Simulation summary

crystal; symmetry; method; remark; computed electronic band gap [eV]; expt.
monoclinic Li₂H₄TeO₆; C2/m, no. 12; HSE06; -; 5.23; -
KNbMo2Se6; P-62m; r²SCAN; -; 1.12; -
BeGeP2; I-42d; r²SCAN; -; 1.14; -
monoclinic Al₂O₃ (aluminum oxide); C2/c, no. 15; PBEsol; -; 4.33; Al2O3 (α, R-3c): band gap = 8.8 eV (300 K)
triclinic Na₃LiW₄Mo₂Se₈; P1̄, no. 2; r2SCANh; -; 1.74; -
monoclinic LiCa₃ErO₅; Cc, no. 9; r²SCAN; 4f levels left out; 4.55; -
α-bismuth stannate; Cc, no. 9; DD-r2SCANH with spin-orbit coupling; -; 3.99; Bi2Sn2O7 (phase not stated): optical gap = 2.79 eV (powder, direct-transition Tauc plot, UV-vis diffuse reflectance)
cubic Ta₃RhGe₂C; Fd3̄m, no. 227; PBEsol; -; 0.00; -
rhombohedral HgZn₆O₇; R3, no. 146; DD-RSH-CAM with spin-orbit coupling; -; 2.42; -
cubic Zr₃Ni₃As₄; I4̄3d, no. 220; HSE06; -; 1.11; -
Ba3Sr3Be2O8; P1; an optimally tuned hybrid with spin-orbit coupling; -; 5.21; -
orthorhombic Y₅Ag₂Sb₂; Cmce, no. 64; r2SCAN+rVV10; -; 0.00; -